Simulation summary

the loss of one O atom from adsorbed HCOOH to the Ir(211) surface, leaving CHOH* and O*, at a CH$_{2}$CHCH$_{2}$ precoverage of 1.8 per nm² (1.09 nm² cell) was studied in harmonic transition-state theory on optB88-vdW//rev-vdW-DF2 (remark: the same calculation in rev-vdW-DF2 missed its lab check on clean surfaces' barriers), where its log10(k$_{f}$/s⁻¹) at 200 °C equals 5.3, its log10(k$_{f}$/s⁻¹) at 300 °C equals 6.6, its log10(k$_{f}$/s⁻¹) at 400 °C equals 7.5 and its log10 of the reverse rate constant in s⁻¹ at 300 °C, per site at unit coverages equals 1.8.

interstitial H near the interface of SiO2 on relaxed Si0.75Ge0.25(001) (5.8 Å into the amorphous SiO2 from interface 2, bonded to 1 O at charge +1, bonded to 1 Si at charge -1) was studied in HSE06 hybrid DFT (remark: one site in one model; its depth differs with its charge; this method missed its lab check; includes rebonding), where its configuration-coordinate difference ΔQ between the +1 and -1 charge states equals 8.2 amu^½ Å.

Within RPBE on r2SCAN+rVV10 geometries, a short-circuited Pt(111)/wurtzite AlN(0001)/Pt(111) capacitor (8 cation planes thick, fcc Pt strained to fit the film, abrupt single-domain model, with 2/3 N added for each outermost cation at its top interface) (remark: not checked against measurements; an electrode reconstructed) is found to have a difference in average electron barrier height of the two interfaces (polarization up minus down) of -0.25 eV and an energy of the up-polarized state relative to the down-polarized state of -0.28 J m⁻².

Within LAK on r2SCAN geometries, an O atom (bonded to 2 In and 1 Ga; 3.28 Å from the defect) at an O vacancy (charge 0; the missing O was bonded to 1 In and 2 Ga; nearest metals Ga at 1.3 Å, Ga at 1.8 Å, In at 2.4 Å, Ga at 3.3 Å and Ga at 3.6 Å) in amorphous In-Ga oxide (In:Ga = 1:5) (remark: such values missed their lab check; a learned potential made the glass) is found to have a NQCC C_Q for ¹⁷O of 4.11 MHz.

An O atom (bonded to 2 Ga and 1 Zn at 1.84 to 1.94 Å) in a-InGaZnO (In:Ga:Zn = 1:2:1) (defect-free, quenched sample 5) was studied in r2SCAN meta-GGA (remark: such values missed their lab check; a learned potential made the glass), where its NQCC C_Q for ¹⁷O equals 6.08 MHz and its EFG asymmetry parameter η equals 0.21.

An O atom (bonded to 2 In, 1 Ga and 1 Zn; to 2 In and 1 Ga without the defect; 3.45 Å from the defect) at an O vacancy holding two H (charge 0; as two H on metals; the missing O was bonded to 2 In, 1 Ga and 1 Zn; nearest metals Zn at 1.7 Å, Ga at 2.0 Å, In at 2.8 Å, In at 2.8 Å and In at 3.2 Å) in a-InGaZnO (In:Ga:Zn = 3:2:1) was studied in HSE06 on r2SCAN geometries (remark: such values missed their lab check; a learned potential made the glass; includes a lasting rearrangement of the glass), where its NQCC C_Q for ¹⁷O equals 3.15 MHz.

Pt migration by the vacancy mechanism in NbN [P-6m2] (on N's site, paired with a vacancy of N) was studied in optB86b-vdW on r2SCAN geometries (remark: not checked against measurements; activation energies built on it missed their lab check), where its migration barrier within the (001) plane equals 3.43 eV, its upper limit on the migration energy for diffusion in all three dimensions equals 4.07 eV and its energy of the highest solute–vacancy exchange transition state above the lowest-energy solute–vacancy pair equals 1.22 eV.

Within ωB97M-V/SMD//B3LYP-D4, the second intermediate in the aqueous cleavage of the Sn-N bond of SnF3-NHSn(OH)3 (a cluster model of the oxidised surface of a nitride of Sn) by HF2⁻ (3 further explicit waters, etchant at 1 mol/L, a path on which the metal first binds the new group; at this point: with the bond whole and a new group other than water on the metal) is found to have a Wiberg bond index of the Sn–N bond to the leaving group of 0.51, an IAO charge on the central Sn atom of 2.10 e and an IAO atomic charge on the departing N atom of -0.96 e.